single Co adatom on the Ta(110) surface whose outermost layer is one-quarter Ti by DFT-PBEsol (remark: the same calculation in r2SCAN+rVV10 missed its lab check on metal adatoms; functionals disagree on its spin; the added element's arrangement is assumed) → energy of adsorption from the free atom (negative for stable adsorption) -5.651 eV